Simulation summary

amorphous InGaZnO4 of low density (5.53 g/cm³), Zn atom (bonded to 4 O; 2.81 Å from the defect) at interstitial H (charge +1; as a hydroxyl; nearest metals Zn at 2.3 Å, Ga at 2.5 Å, In at 2.6 Å, Zn at 2.8 Å and In at 2.9 Å) by HSE06 on r2SCAN geometries (remark: such values missed their lab check; a learned potential made the glass) => electric quadrupole interaction constant C_Q(⁶⁷Zn) -12.0 MHz